DFT results

| compound | symmetry | method | mean electron mass [electron masses] |
|---|---|---|---|
| monoclinic InAu2CoO6 | C2/c, No. 15 | r2SCAN+U | 2.20 |